First-principles data

Compound, Symmetry, System, Theory, Remark, Result
trigonal Sn2Ge7Si3, P3m1, shear strain of +3% between the [1-100] and [11-20] directions, PET-OMat-S (machine-learned potential), without LO-TO splitting, highest zone-center phonon frequency 429 cm-1
orthorhombic Al2ZnNiEu, Fmm2, -, HSE06, -, density of states within about 0.4 eV of the Fermi level 0.523 states/eV per atom; spin polarisation near the Fermi level 4.47 %; largest spin moment on one atom 6.944 μB
RbTaF6, Fm-3m, +3% uniaxial strain along [111], PBEsol, -, computed smallest direct gap 6.655 eV
SrSnSSe, Pmm2, -, PBEsol, -, volume 27.2 Å³/atom
AlB2As3, I-4m2, at 5 GPa, r2SCAN, without LO-TO splitting, highest zone-center phonon frequency 685 cm-1
MnP-type PdSi, -, uniaxial [001] strain of -3.6%, HSE06, -, "density of states within about 0.2 eV of the Fermi level 0.177 states/eV per atom; energy relative to the unstrained cell 8.577 meV/atom; uniaxial stress, positive in tension -4.871 GPa"
trigonal ordered Ga0.25Al0.75As0.25Sb0.75, P3m1, -, PET-OMAD-S (machine-learned potential), -, formation energy -0.14 eV/atom
tetragonal AuNaCs2O, P4/mmm, -, PBEsol+D3, -, volume 29.4 Å³/atom
rhombohedral GaTi2N, R-3m, at a pressure of 20 GPa, PBEsol, -, lowest optical phonon at the zone centre (negative if imaginary) 159.7 cm⁻¹
trigonal GeSi10C, P3m1, "-3% equibiaxial strain in (0001), other strain components zero", SOGGA, without LO-TO splitting, highest zone-center phonon frequency 734 cm-1
wurtzite InSb, P6_3mc, uniaxial [0001] strain of +0.75%, r2SCAN, -, lowest optical phonon at the zone centre (negative if imaginary) 32.39 cm⁻¹
orthorhombic As2Te2Se, Immm, -, vdW-DF-cx, -, density of states within about 0.2 eV of the Fermi level 0.438 states/eV per atom
MgCu2SnSSe3, Cm, -, SOGGA11-X, -, volume 23.8 Å³/atom
K2AlO2F, P-3m1, on the lattice of K2RhO2F, PET-OMat-S (machine-learned potential), -, lowest optical phonon at the zone centre (negative if imaginary) 55.57 cm⁻¹
SrCaLa2Pt8, C2/m, -, SevenNet-0 (machine-learned potential), doubtful: it relaxed to a cell whose proportions differ from the given one's by over 8%, transverse speed of sound in a polycrystal 1.273 km/s; elastic Debye temperature 150.6 K
cubic Li2NaP, Fm-3m, -, PET-OMat-S (machine-learned potential), without LO-TO splitting, highest zone-center phonon frequency 339 cm-1